DFT results

crystal & space group & system & method & remark & vL (polycrystal) [km s⁻¹] & polycrystalline shear wave velocity [km s⁻¹] & Debye temperature from elastic wave velocities [K] \\
\hline
cubic WNbMo₂ & Fm-3m, no. 225 & - & r²SCAN & - & 5.857 & 3.083 & 405.8 \\
CsCl-type ScCd & - & - & SevenNet-l3i5 (machine-learned potential) & - & 3.793 & 1.734 & 206.7 \\
cubic Ca₃PbSe & Pm-3m, no. 221 & at 1 GPa & PBEsol & doubtful: differences from other cells or methods may come from unequal k-meshes, smearings or other settings & 4.068 & 2.361 & 247.9 \\
cubic GeSe & - & - & MACE-MPA-0 (machine-learned potential) & - & 4.384 & 2.448 & 286.6 \\